Computed values

formula  case  theory  remark  O 1s XPS binding energy shift vs. the mean over O atoms in the defect-free film [eV]
amorphous In-Ga-Zn oxide (In:Ga:Zn = 1:3:2)  O atom (of a hydroxyl; neighbours Ga at 1.89 Å (which has 4 O), Zn at 2.10 Å (4 O); H at 0.970 Å; 0.97 Å from the defect) at interstitial H (charge +1; as a hydroxyl; nearest metals Ga at 2.3 Å, Zn at 2.4 Å, Ga at 3.3 Å, Zn at 3.3 Å and Zn at 3.4 Å)  HSE06 ΔSCF on r2SCAN geometries  a learned potential made the glass; without the cell's charged background, about 0.2 eV higher per unit of positive charge  1.82